Computed values

According to transition-state theory on HSE06-D3(BJ)//r²SCAN+rVV10, MoCl5 adsorbed on a full inhibitor layer of pinacolborane (bound by HBpin + H* → BC6H12O2* + H2; 1.7 per nm²), less one molecule per cell, on a-Si3N4 with 4.3 NH2/nm² and 4.3 NH/nm² (1.16 nm² cell) (remark: not checked against measurements; one patch of a glass that a learned potential made; the slab has a lower form; with estimated vibrations) has an Arrhenius activation energy of molecular desorption at 400 °C of 1.60 eV, a 250 °C rate constant for desorption as the intact molecule, as log10(k/s⁻¹) of 4.3, a 400 °C rate constant for desorption as the intact molecule, as log10(k/s⁻¹) of 7.7 and a 550 °C rate constant for desorption as the intact molecule, as log10(k/s⁻¹) of 9.9.
At the transition-state theory on HSE06-D3(BJ)//r²SCAN+rVV10 level, bis(diethylamino)silane adsorbed on a full inhibitor layer of (dimethylamino)trimethylsilane (bound by SiMe3(NMe2) + H* → SiC3H9* + C2H7N; 0.7 per nm²) on methylated amorphous SiO2 (a model of SiOCH), with 2.8 Si-CH3 and 1.4 OH per nm² (1.45 nm² cell) (remark: not checked against measurements; one patch of a glass that a learned potential made; the slab may have a lower form; with estimated vibrations) shows an Arrhenius activation energy of molecular desorption at 250 °C of 0.76 eV, a 150 °C rate constant for desorption as the intact molecule, as log10(k/s⁻¹) of 9.8, a 250 °C rate constant for desorption as the intact molecule, as log10(k/s⁻¹) of 11.6 and a 350 °C rate constant for desorption as the intact molecule, as log10(k/s⁻¹) of 12.7.
According to transition-state theory on optB88-vdW//r²SCAN+rVV10, MoO2Cl2 adsorbed on Ru (10-10), bare (0.92 nm² cell) (remark: not checked against measurements; its electronic state is in doubt; r2SCAN+rVV10's magnetism here may be an artefact) has an Arrhenius activation energy of molecular desorption at 250 °C of 4.25 eV, a 150 °C rate constant for desorption as the intact molecule, as log10(k/s⁻¹) of -32.6, a 250 °C rate constant for desorption as the intact molecule, as log10(k/s⁻¹) of -22.9, a 350 °C rate constant for desorption as the intact molecule, as log10(k/s⁻¹) of -16.4 and a 450 °C rate constant for desorption as the intact molecule, as log10(k/s⁻¹) of -11.7.
According to transition-state theory on rev-vdW-DF2//r²SCAN+rVV10, MoCl5 adsorbed on a full inhibitor layer of pentanenitrile (bound by BuCN → C5H8N* + ½ H2; 2.7 per nm²) on W (110), bare (1.48 nm² cell) (remark: not checked against measurements; with estimated vibrations) has an Arrhenius activation energy of molecular desorption at 400 °C of 1.46 eV, a 250 °C rate constant for desorption as the intact molecule, as log10(k/s⁻¹) of 4.6, a 400 °C rate constant for desorption as the intact molecule, as log10(k/s⁻¹) of 7.7 and a 550 °C rate constant for desorption as the intact molecule, as log10(k/s⁻¹) of 9.7.
According to transition-state theory on optB88-vdW//r²SCAN+rVV10, trimethylaluminium adsorbed on a full inhibitor layer of bis(dimethylamino)dimethylsilane (bound by SiMe2(NMe2)2 + H* → SiC4H12N* + C2H7N; 1.8 per nm²) on amorphous Al2O3 with 7.2 OH per nm² (1.11 nm² cell) (remark: not checked against measurements; one patch of a glass that a learned potential made; the slab has a lower form; with estimated vibrations) has an Arrhenius activation energy of molecular desorption at 250 °C of 1.66 eV, a 150 °C rate constant for desorption as the intact molecule, as log10(k/s⁻¹) of 0.0, a 250 °C rate constant for desorption as the intact molecule, as log10(k/s⁻¹) of 3.8 and a 350 °C rate constant for desorption as the intact molecule, as log10(k/s⁻¹) of 6.4.
At the transition-state theory on ωB97M-V//r²SCAN+rVV10 level, bis(cyclopentadienyl)dimethylhafnium adsorbed on amorphous HfO2 with 6.7 OH per nm² (1.19 nm² cell) (remark: not checked against measurements; one patch of a glass that a learned potential made) shows an Arrhenius activation energy of molecular desorption at 250 °C of 1.20 eV, a 150 °C rate constant for desorption as the intact molecule, as log10(k/s⁻¹) of 3.5, a 250 °C rate constant for desorption as the intact molecule, as log10(k/s⁻¹) of 6.2, a 350 °C rate constant for desorption as the intact molecule, as log10(k/s⁻¹) of 8.1 and a 450 °C rate constant for desorption as the intact molecule, as log10(k/s⁻¹) of 9.4.